compound; symmetry; theory; remark; enthalpy of formation [eV per atom]
Ti4CoAl3; Cm; r²SCAN+rVV10; doubtful: it includes the strain energy of another functional's geometry; -0.24